{"formula": "Ti3Mo2Pt", "sg": "P4/mmm, no. 123", "case": "neutral interstitial hydrogen atom (H_i), calculated in a cell of 24 atoms", "xc": "r²SCAN", "density of states within about 0.4 eV of the Fermi level [states/eV per atom]": 0.866}
{"formula": "Y4AlS3", "sg": "Cmmm", "case": "neutral Al vacancy, 32-atom cell", "xc": "PBEsol", "density of states within about 0.4 eV of the Fermi level [states/eV per atom]": 0.433}
{"formula": "Yb3Si5", "sg": "P31m, no. 157", "case": "zinc dopant on a silicon site (Zn_Si) (3-fold site), 1/15 substitution", "xc": "r²SCAN", "remark": "doubtful", "density of states within about 0.4 eV of the Fermi level [states/eV per atom]": 3.917}
{"formula": "Ti2Ni2Ga", "sg": "P4/mbm, no. 127", "xc": "PBEsol", "density of states within about 0.4 eV of the Fermi level [states/eV per atom]": 0.656}
{"formula": "enargite-type Cu3SbS4", "case": "indium dopant on a copper site (In_Cu) (site 2 of 2), 1/12 substitution", "xc": "PBEsol", "remark": "doubtful: the average over energy may be far from the value at the Fermi level itself, and can even change the other way", "density of states within about 0.4 eV of the Fermi level [states/eV per atom]": 0.373}
{"formula": "Cu7Zn2", "sg": "P-62m", "xc": "PBEsol", "density of states within about 0.4 eV of the Fermi level [states/eV per atom]": 0.285}
{"formula": "MgTi2O4", "sg": "I4_1/amd, no. 141", "case": "copper dopant on a magnesium site (Cu_Mg), 1/4 substitution", "xc": "HSE06", "remark": "doubtful: the cells may differ in a second way, such as a distortion that only some of them made, so their differences needn't come from the stated change", "density of states within about 0.4 eV of the Fermi level [states/eV per atom]": 0.157}
{"formula": "Ta2Nb4C3N3", "sg": "P-3m1", "case": "neutral C interstitial, 48-atom cell", "xc": "HSE06", "density of states within about 0.4 eV of the Fermi level [states/eV per atom]": 0.243}
{"formula": "TiV2Ir", "sg": "P4_2/mmc, no. 131", "case": "neutral antisite vanadium on the iridium sublattice, calculated in a cell of 32 atoms", "xc": "r²SCAN", "density of states within about 0.4 eV of the Fermi level [states/eV per atom]": 0.855}
{"formula": "Au8Ag3Ga2", "sg": "Cmmm", "xc": "HSE06", "density of states within about 0.4 eV of the Fermi level [states/eV per atom]": 0.260}
{"formula": "Y2Ge", "sg": "P31m, no. 157", "case": "lead dopant on a germanium site (Pb_Ge) (site 2 of 2), 1/9 substitution", "xc": "r²SCAN", "density of states within about 0.4 eV of the Fermi level [states/eV per atom]": 1.103}
{"formula": "V6MoAl", "sg": "Amm2, no. 38", "case": "gallium dopant on an aluminum site (Ga_Al), 1/4 substitution", "xc": "r²SCAN+rVV10", "density of states within about 0.4 eV of the Fermi level [states/eV per atom]": 1.053}
{"formula": "Ti3TaSn2", "sg": "P-3m1, no. 164", "case": "neutral missing tantalum atom (v_Ta), calculated in a cell of 54 atoms", "xc": "HSE06", "density of states within about 0.4 eV of the Fermi level [states/eV per atom]": 0.543}
{"formula": "Pd6Sb2P", "sg": "P31m, no. 157", "xc": "HSEsol", "density of states within about 0.4 eV of the Fermi level [states/eV per atom]": 0.442}
{"formula": "PdCu2In", "sg": "P4/mmm", "xc": "r²SCAN+D3(BJ)-ATM", "density of states within about 0.4 eV of the Fermi level [states/eV per atom]": 0.347}
{"formula": "NbMoS3Se", "sg": "P1, no. 1", "case": "iodine dopant on a selenium site (I_Se), 1/6 substitution", "xc": "MS-PBEl", "density of states within about 0.4 eV of the Fermi level [states/eV per atom]": 0.462}
{"formula": "La2Pd4P3", "sg": "C2", "case": "neutral P-on-Pd antisite (4-fold site), 36-atom cell", "xc": "r²SCAN", "density of states within about 0.4 eV of the Fermi level [states/eV per atom]": 0.285}
{"formula": "Cu5AlP", "sg": "P4/mmm, no. 123", "xc": "HSE12s", "density of states within about 0.4 eV of the Fermi level [states/eV per atom]": 0.233}
{"formula": "CuGa2Te4", "sg": "P-42m, no. 111", "xc": "PBEsol", "density of states within about 0.4 eV of the Fermi level [states/eV per atom]": 0.456}
{"formula": "Sc5Te3", "sg": "P-31m, no. 162", "case": "lutetium dopant on a scandium site (Lu_Sc) (5-fold site), 1/30 substitution", "xc": "HSE03", "density of states within about 0.4 eV of the Fermi level [states/eV per atom]": 0.673}
{"formula": "Ta2CN", "sg": "P-3m1", "case": "neutral Ta vacancy (next to 3 C and 3 N), 32-atom cell", "xc": "SCAN", "density of states within about 0.4 eV of the Fermi level [states/eV per atom]": 0.397}
{"formula": "Hf2NbPd9", "sg": "P4/mmm, no. 123", "xc": "TM", "density of states within about 0.4 eV of the Fermi level [states/eV per atom]": 0.758}
{"formula": "HfRh2Ag", "sg": "P4/mmm, no. 123", "xc": "HISS", "density of states within about 0.4 eV of the Fermi level [states/eV per atom]": 0.484}
{"formula": "SrCa8Mg4", "sg": "C2/m", "case": "Ta substituting for Ca (14-fold site), 1 in 16", "xc": "PBEsol", "density of states within about 0.4 eV of the Fermi level [states/eV per atom]": 1.141}